DFT results

DFT-HSE06 gives a nearest-neighbor La$_{\mathrm{Hf}}$–Cu$_{\mathrm{i}}$ pair in monoclinic HfO$_{2}$ (charge -1, spin 1/2, about C1 symmetry, nucleus: Hf with 7 O at 2.10 to 2.26 Å and 1 Cu at 2.69 Å, 2.69 Å from the atom with the most spin) (remark: hardly checked against measurements for such a metal; this charge is never the stable one; the orbital term is left out, and may be large; the isotropic part lacks core polarization) a ¹⁷⁷Hf principal hyperfine coupling constant (smallest in magnitude) of -3.69 MHz, an intermediate-magnitude principal value of the ¹⁷⁷Hf hyperfine tensor of -6.22 MHz and a principal component of A(¹⁷⁷Hf) with the largest absolute value of 6.72 MHz.